Simulation summary

Calculations on Cu2GeSiAs4 [No. 121] with r2SCAN yield a mean density of states in a window of roughly ±0.2 eV centred on E_F of 0.316 states/eV per atom.

Calculations on Cs2KCo3Se6 [No. 12] (-1.2% (100) biaxial strain) with r2SCAN (remark: without LO-TO splitting) yield a highest phonon wavenumber at q = 0 (without LO–TO splitting) of 272 cm⁻¹.

With HSE06, we obtain for In6P3AsSb2 [P3m1] a theoretical energy gap of 0.00 eV.

With LAK, we obtain for CaZnSiTe4 [No. 82] (remark: doubtful: the cell and its end members may not have kept one structure) a mixing enthalpy with respect to I-42m Ca2SiTe4 and I-42m Zn2SiTe4 of -2.384 meV atom⁻¹.

With r2SCAN, we obtain for Ru2Si [No. 225] (pressurized to 4 GPa) a mean density of states in a window of roughly ±0.2 eV centred on E_F of 1.015 states/eV per atom and an average band velocity magnitude at E_F of 5.243 10⁵ m/s.

With PET-OMAD-S (machine-learned potential), we obtain for Cr3Ge [Pm-3n] (remark: without LO-TO splitting) a highest phonon wavenumber at q = 0 (without LO–TO splitting) of 326 cm⁻¹.

Calculations on Tl2In3P3S3 [No. 6] with rSCAN (remark: doubtful: it includes the strain energy of another functional's geometry) yield a mixing enthalpy with respect to Pmm2 In5P3S3 and Pmm2 Tl5P3S3 of 6.400 meV atom⁻¹.

With PBEsol, we obtain for Li4BaSb2 [No. 166] a ρ of 4.045 g/cm^3, a mean NN distance of 2.883 Å, a lattice parameter a of 4.729 Å, a unit cell dimension c of 25.98 Å and a mean distance d_avg of the 7 nearest atoms from the Sb site of 2.870 Å.

Calculations on Li2GeF6 [P-31m] with LDA yield a formation energy of -2.94 eV per atom.

With r²SCAN+D3(BJ)-ATM, we obtain for Rb4K2OTe2 [No. 139] an effective mass of electrons of 0.33 m0.

Calculations on MgGa3 [No. 221] with HSE06 (remark: doubtful) yield an average band velocity magnitude at E_F of 13.27 10⁵ m/s.

With r2SCAN, we obtain for GePb2Te3 [No. 164] (pressurized to 6 GPa) (remark: without LO-TO splitting) a highest phonon wavenumber at q = 0 (without LO–TO splitting) of 160 cm⁻¹.

Calculations on Ta4Au [No. 87] with LDA yield a mean density of states in a window of roughly ±0.2 eV centred on E_F of 0.815 states/eV per atom.

With r2SCAN, we obtain for Mg2AsP3 [No. 5] a hole eff. mass (directional harmonic avg.) of 0.354 m0.

With vdW-DF2, we obtain for cadmium tin diarsenide [No. 115] a formation energy of -0.10 eV per atom. Experiment gives CdSnAs2 (I-42d) a formation enthalpy of -60.7 kJ/mol.

With PET-MAD-S 1.6 (machine-learned potential), we obtain for NH4At [Imm2] (+2% biaxial strain in the (001) plane) a strain-induced change in total energy of 0.737 meV atom⁻¹ and an average of the two in-plane principal stresses (tension taken as positive) of 0.314 GPa.